r2SCAN gives a Zn atom (bonded to 4 O; 3.64 Å from the defect) at an O vacancy holding one H (charge -1; as H on metal; the missing O was bonded to 2 In and 1 Zn; nearest metals In at 1.8 Å, In at 1.8 Å, Zn at 2.0 Å, Ga at 3.0 Å and Ga at 3.4 Å) in amorphous InGaZnO4 (cooled at 3 K/ps) (remark: not checked against measurements; a learned potential made the glass; metals trap two of the electrons, and in HSE06 such forms are almost never as stable as charge +1; without the cell's charged background, about 0.2 eV higher per unit of positive charge; with the core hole its sign may differ) an initial-state Zn 1s core-level binding energy shift relative to the Zn average in the defect-free film of 0.15 eV and an initial-state contribution to the Zn 1s binding energy shift, referenced to the same atom with no defect present of -0.37 eV.